Computed values

Crystal	Case	Method	Result
the gas-phase protolysis HfI4 + CH3CH2OH → Hf(CH3CH2O)I3 + HI	-	ωB97X-D3(BJ)	d(Hf–O) of the new bond in the first product 1.86 Å; MBO of the newly formed Hf–O bond in product 1 1.22; charge on Hf in the first product from Hirshfeld population analysis 0.52 e; length of the newly formed H–I bond in the second product 1.61 Å; MBO(H–I) for the new bond in the second product 0.99
second transition state in the aqueous cleavage of the Hf-O bond of Hf(OH)3-OHf(OH)3 (a cluster model of HfO2) by two HF	3 further explicit waters, etchant at 1 mol/L, its parts already together, a path on which the metal first binds the new group; at this point: Hf-F forms	B3LYP-D4/C-PCM	Hf–O(leaving group) distance 2.146 Å; imaginary frequency magnitude 117 cm-1; incipient Hf–F bond length 2.842 Å; attack angle relative to the bond to the leaving group 76 °
second TS in the Hf-O bond-breaking reaction of the HfO2 model cluster Hf(OH)3-OHf(OH)3 with HF2⁻(aq)	6 further explicit waters, etchant at 1 mol/L, a path on which the metal first binds the new group; at this point: Hf-F forms	B3LYP-D4/C-PCM	Hf–O(leaving group) distance 2.126 Å; imaginary frequency magnitude 113 cm-1; incipient Hf–F bond length 2.867 Å; attack angle relative to the bond to the leaving group 77 °